| crystal | symmetry | system | theory | remark | result |
|---|---|---|---|---|---|
| the reaction CHCHCHCHCHC* → CHCHCCHCHC* + H* on Si-terminated C49-TiSi2(021) (axes a < c < b) | - | - | harmonic transition-state theory on RPBE//rev-vdW-DF2 | the barrier may be far too high, as the path may not begin at the reactant's lowest pose | log10 of the forward rate constant in s⁻¹ (200 °C) 6.1; log10 of the forward rate constant in s⁻¹ (300 °C) 7.4; log10 of the forward rate constant in s⁻¹ (400 °C) 8.3 |
| zinc-blende InP | - | point defect Li_In, most stable geometry for each charge state | HSE06 | it may have changed its form | transition level above the valence band top at -2% biaxial strain in the (001) plane in the most favourable orientation (-1/-2) 0.245 eV |
| amorphous SiO2 with 4.1 OH per nm² | - | gain peak (mostly the rock of CH3 bonded to O) in the infrared difference spectrum (after less before, reacting groups only, field normal to the surface, 20 cm-1 line width) of the step O-H* + SiPh(OMe)3 → O-SiPh(OMe)2* + MeOH, 1.5 nm² cell | r2SCAN+rVV10 | not checked against measurements; one small patch, and a learned potential made the glass; the product may have lower forms | infrared intensity gained (per cell, as that of one line of the same height) 28 km/mol |
| Ta | Im3̄m | point defect Mo_Ta | RPBE + defect scattering theory | spin-orbit coupling would change it | residual resistivity in the dilute limit 0.893 μΩ cm per at.% |
| interstitial O in amorphous InGaZnO4 of low density (5.24 g/cm³) | - | charge -1, with O bonded to Ga at 1.84 Å, Ga at 1.91 Å | r²SCAN | a learned potential made the glass; a lower form of another sort isn't counted; the holes would rather be in the valence band | Bader charge of that O -0.95 e |
| amorphous Si3N4 with 4.3 NH2 and 4.3 NH per nm², carrying the product of Ru(tmm)(CO)3 → Ru(tmm)(CO)2* + CO | - | reaction Ru(tmm)(CO)2* + H2 → Ru(tmm)(CO)2(H2) (which leaves the surface), lateral cell area: 1.16 nm² | rev-vdW-DF2//r2SCAN+rVV10 | not checked against measurements; its edge-sharing tetrahedra may be unusually reactive; one patch of a glass that a learned potential made; the slab has a lower form | reaction energy (from the separated reactants to the adsorbed products) 0.15 eV; reaction energy (from the separated reactants to the separated products) 0.76 eV; desorption energy of the gaseous product 0.61 eV |
| the gas-phase reaction V(NMe2)4 + H2O → V(NMe2)3(OH) + HNMe2 | - | - | ωB97M-V//PBE0-D3(BJ) | not checked against measurements | reaction enthalpy at 298 K -28.3 kJ/mol; Gibbs energy of reaction at 298 K and 1 bar -41 kJ/mol; Gibbs energy of reaction at 500 K and 1 bar -51 kJ/mol; Gibbs energy of reaction at 700 K and 1 bar -61 kJ/mol |
| Sn(NMe2)4 adsorbed on bare rutile SnO2(110) | - | not dissociated, surface concentration 0.78E14 cm-2 | r2SCAN+rVV10 | - | deformation energy of the surface 0.96 eV; deformation energy of the adsorbate 0.95 eV; interaction energy of the deformed adsorbate and surface -5.19 eV; nonlocal dispersion term of the adsorption energy -1.05 eV |
| otherwise H-covered 4H-SiC(11-20) | - | reaction H2O(g) → OH* + H* (dissociative adsorption; OH goes to the Si atom and H to the C atom) at two bonded surface atoms (bare Si and bare C), 1.07 nm² cell | transition-state theory on r2SCAN+rVV10 | this method missed its lab check on barriers | log10 of the rate of crossing the barrier in s⁻¹ (from the gas at 1 Torr, per free site, 1600 °C) 4.8; log10 of the rate constant of crossing the barrier in s⁻¹ (from the adsorbed state, 1350 °C) 12.6; log10 of the rate constant of crossing the barrier in s⁻¹ (from the adsorbed state, 1600 °C) 12.7 |
| cyclo[C(CH₃)CH₂CH₂CH₂CH₂CH₂]* + * → cyclo[C(CH₃)CH₂CH₂CH₂CH₂CH]* + H* over Mo(110) | - | - | harmonic transition-state theory on optB88-vdW//rev-vdW-DF2 | the same calculation in rev-vdW-DF2 missed its lab check on barriers | log10 of the forward rate constant in s⁻¹ (200 °C) 11.8; log10 of the forward rate constant in s⁻¹ (300 °C) 12.0; log10 of the forward rate constant in s⁻¹ (400 °C) 12.2; log10 of the backward rate constant in s⁻¹ (300 °C, per site at unit coverages) 5.0 |
| WF6 adsorbed on hydroxylated monoclinic ZrO2(-111), with 4.5 bridging OH per nm² | - | coverage 0.75 per nm², intact | r2SCAN+rVV10 | not checked against measurements; a bond of the surface opens | adsorption energy (negative if bound) -2.86 eV |
| H-MoSTe/WSe₂ heterobilayer with AbA CaC stacking (top layer S-Mo-Te from the bottom up) | - | bottom-up stacking notation, uppercase anions, strained into a commensurate 1×1 cell | rev-vdW-DF2 | not checked against measurements; sensitive to the choice of valence shells | energy relative to AbA BcB stacking 10.42 meV per unit cell; interlayer spacing between the facing atomic planes 3.066 Å |
| free-standing (011) slab of monoclinic (P21/c) Hf₀.₅Zr₀.₅O₂ with 8 cation layers | - | Hf/Zr alternating plane by plane, after adsorption of 5 H₂O per side per 38 Å² cell | PBEsol on r2SCAN+rVV10 geometries | the same calculation in r2SCAN+rVV10 missed its lab check | surface energy (mean of both faces, relative to the crystal and free H2O at 0 K) -0.90 J/m2; energy change from the bare film (per H2O taken up, negative if favorable) -1.152 eV |
| Y2Au2In | P4/mbm | r2SCAN structure | r²SCAN | - | product ρλ of resistivity and mean free path (constant mean free path, along a) 24.4 ×10⁻¹⁶ Ω m²; product ρλ of resistivity and mean free path (constant mean free path, along c) 9.23 ×10⁻¹⁶ Ω m²; product ρλ of resistivity and mean free path (constant mean free path, from the conductivity's mean over directions) 15.8 ×10⁻¹⁶ Ω m² |
| a free-standing (001) film of 8 cation layers cut from polar orthorhombic (Pca21) HfO2 | - | polar axis c, with 2 H2O taken up on each face per 26 Å² cell, faces named by its polarization as cut | LDA on r2SCAN+rVV10 geometries | not checked against measurements | energy of the crystal that it was cut from relative to the bulk monoclinic (P21/c) phase 48.6 meV per cation |
| gaseous BF(NH3)⁺ | - | doublet, cation of: amminefluoroboron | ωB97X-D3(BJ) | - | zero-point energy 1.218 eV; lowest harmonic wavenumber 109 cm-1; highest harmonic wavenumber 3476 cm-1 |
| RuAl | Pm-3m | free-standing 0.63 nm thick (110) film, 3 atomic layers, with 7.9 F atoms/nm² adsorbed in an ordered layer on the top face | RPBE on rescaled r2SCAN geometries | not checked against measurements | adsorption energy per F atom (against ½ F2, negative if bound, without zero-point energy) -3.27 eV |
| elementary reaction Ir(acac)3(ads) + O(ads) → Ir(CH₃C(O)CC(CH₃)O)(acac)2(ads) + OH(ads) on the Ir(211) surface | - | acac: acetylacetonate | optB88-vdW//rev-vdW-DF2 | this method puts whole depositions too far uphill | reaction energy (each species adsorbed separately) -1.21 eV |
| periclase (MgO) | - | point defect Cr_Mg, most stable geometry for each charge state | HSE06 | the supercell may bias an open shell's anisotropy; not checked against measurements | change in formation energy at a hydrostatic volume change of -1.5% (charge +1, Fermi level at the valence band top) -14 meV; change in formation energy at a hydrostatic volume change of +1.5% (charge +1, Fermi level at the valence band top) 15 meV; change in formation energy at -2% biaxial strain in the (001) plane in the most favourable orientation (charge +1, Fermi level at the valence band top) 25 meV; change in formation energy at +2% biaxial strain in the (001) plane in the most favourable orientation (charge +1, Fermi level at the valence band top) 55 meV; change in formation energy at -1% strain under uniaxial stress along [110] in the most favourable orientation (charge +1, Fermi level at the valence band top) 26 meV; change in formation energy at +1% strain under uniaxial stress along [110] in the most favourable orientation (charge +1, Fermi level at the valence band top) 52 meV |
| complexation equilibrium [Fe(H₂O)₆]²⁺ + F⁻ ⇌ [FeF(H₂O)₅]⁺ + H₂O in water | - | - | LC-ωPBE-D3(BJ)/SMD//B3LYP-D4 with no outer waters | the same calculation in ωB97M-V/SMD missed its lab check; the method's mean absolute error on like measurements is 8.8 log units | log10 of the binding constant at 25 °C 14.8 |
| non-crystalline Ga-Zn oxide of metal composition Ga:Zn = 1:5 | - | Zn atom (neighbours O at 1.87, 1.95, 1.96 and 2.01 Å; nearest metal Zn at 2.88 Å; 2.41 Å from the defect) at an O vacancy (charge +1; the missing O was bonded to 4 Zn; nearest metals Zn at 1.8 Å, Zn at 1.9 Å, Zn at 2.4 Å, Zn at 3.0 Å and Zn at 3.1 Å) | HSE06 on r2SCAN geometries | not checked against measurements; a learned potential made the glass; the isotropic part lacks core polarization; this form is never the stable one in HSE06 | isotropic ⁶⁷Zn hyperfine coupling -6.0 MHz; principal ⁶⁷Zn hyperfine value (smallest in size) -5.1 MHz; principal ⁶⁷Zn hyperfine value (middle in size) -5.9 MHz; principal ⁶⁷Zn hyperfine value (largest in size) -6.9 MHz |
| Si(100)-(2×1), with one OH and one H on each dimer, and every OH on the same side of the row | - | reaction OH* + aniline → NHPh* + H2O, 1.18 nm² cell, gas at 10 Pa | transition-state theory on HSE06-D3(BJ)//r2SCAN+rVV10 | not checked against measurements; with estimated vibrations | Arrhenius activation energy of desorption of the gaseous product (250 °C) 0.56 eV; log10 of the rate constant of desorption of the gaseous product in s⁻¹ (250 °C) 11.3 |
| amorphous In₂O₃ (a-In₂O₃) | - | O atom (bonded to 3 In; 3.30 Å from the defect) at an O vacancy (charge +2; the missing O was bonded to 4 In; nearest metals In at 2.2 Å, In at 2.5 Å, In at 2.9 Å, In at 3.0 Å and In at 3.6 Å) | HSE06 on r2SCAN geometries | such values missed their lab check; a learned potential made the glass | quadrupole coupling C_Q of ¹⁷O 6.26 MHz |
| Ta impurity at the (101̄3) symmetric tilt boundary with [12̄10] tilt axis in hexagonal close-packed Ru | - | 0.67 nm² per solute atom | RPBE | only its sign in r2SCAN was checked against measurements | Rice-Wang change in the work of separation per solute atom (negative if embrittling) (solute left where the cleavage finds it) 0.43 eV |
| Sb_Ru in RuSi(110) (CsCl type, Ru/Si termination, depth 0.2 Å) | - | antimony relaxes away from the ideal site | BEEF-vdW on rescaled rev-vdW-DF2 geometries | the same calculation in rev-vdW-DF2 missed its lab check on pure metals; metastable, as the impurity lies lower away from the site | substitution energy (Sb taken from gaseous SbH3 minus 3/2 H2, Ru returned to solid Ru) 0.06 eV; segregation energy (from the like site 4.2 Å deep, negative if this site is favored) -4.13 eV |
| amorphous 1:1:2 indium-gallium-zinc oxide | - | In atom (bonded to 5 O; to 6 O without the defect; 3.69 Å from the defect) at interstitial H (charge -1; as a hydroxyl; nearest metals Zn at 2.5 Å, Zn at 2.6 Å, Ga at 2.9 Å, In at 3.4 Å and Ga at 3.5 Å) | r²SCAN | such values missed their lab check, which had only other elements; a learned potential made the glass; metals trap two of the electrons, and in HSE06 such forms are almost never as stable as charge +1 | quadrupole coupling C_Q of ¹¹⁵In -142 MHz; field-gradient asymmetry η 0.67 |
| *NHCH₂CH₂N → *NCH₂CH₂N + *H on the Al/Ni-terminated NiAl(110) facet | - | - | rev-vdW-DF2 | not checked against measurements | reaction energy (each species adsorbed separately) -0.05 eV |
| AlH(CH₃)₂* → Al(CH₃)₂* + H* on the Al-terminated Al₃Ta(110) surface | - | - | RPBE//rev-vdW-DF2 | the top lies below the separated reactants or products | activation barrier from the adsorbed reactant 0.45 eV; energy of the transition state relative to the gas-phase reactant -0.56 eV |
| Al₃Sc | Pm3̄m | point defect Fᵢ, F absorbed from F₂ gas into its preferred site, coordinated to 3 Al and 1 Sc | r²SCAN | not checked against measurements | solution energy (without zero-point energy) -2.10 eV; solution energy (with zero-point energy) -2.08 eV |
| amorphous indium zinc oxide (1:1 In:Zn) with one O replaced by N | - | O position, pre-defect bond distances (Å): 1.96 (Zn), 2.09 (In), 2.14 (In), 2.22 (Zn) | HSE06 | a learned potential made the glass; not checked against measurements, and a related check on crystals missed; one site in one model; includes a lasting rearrangement of the glass | transition level above valence band (+1/-1) 1.85 eV |
| single gas-phase pair of neutral Co and Xe atoms | - | lowest-energy state found, with respect to the isolated atoms | scalar-relativistic CCSD(T) | not checked against measurements | interaction energy (1.6 Å apart) 12.39 eV; interaction energy (1.8 Å apart) 5.521 eV; interaction energy (2.2 Å apart) 1.550 eV; interaction energy (2.8 Å apart) 0.708 eV |
| the aqueous equilibrium [In(H2O)6]³⁺ + C6H8N3O2⁻ ⇌ [In(C6H8N3O2)(H2O)3]²⁺ + 3 H2O | - | ligand, in any protonation state: L-histidinate | ωB97M-V/SMD//B3LYP-D4 with no outer waters | this method missed its lab check; the method's mean absolute error on like measurements is 8.1 log units | log10 of the binding constant at 25 °C 26.3; standard Gibbs energy of reaction at 25 °C -150.2 kJ/mol |